Computed values

monoclinic In2Ga2P3As (Pm, No. 6), under biaxial strain of +0.75% in the (001) plane
functional: r2SCAN+rVV10
electron effective mass m*: 0.09 m_e

orthorhombic C7BrF4N (Pna21, No. 33), P = 3 GPa
functional: r2SCAN+D3(BJ)
electron effective mass m*: 2.80 m_e

Pb2ZrO4 (I4/mmm)
functional: LAK
electron effective mass m*: 0.43 m_e

monoclinic P4SO6 (P21/c, No. 14)
functional: r2SCAN+rVV10
electron effective mass m*: 1.43 m_e

r-BN (R3m)
functional: GFN1-xTB (tight binding)
electron effective mass m*: 1.10 m_e

tetragonal MgCu2TiTe4 (I-42m, No. 121)
functional: HSE06
remark: doubtful
electron effective mass m*: 0.62 m_e

orthorhombic Pb4GaNbO8 (Cmmm, No. 65), P = 2 GPa
functional: r2SCAN
remark: doubtful
electron effective mass m*: 0.36 m_e

triclinic C3Se8 (P-1, No. 2)
functional: r2SCAN+D3(BJ)
electron effective mass m*: 1.73 m_e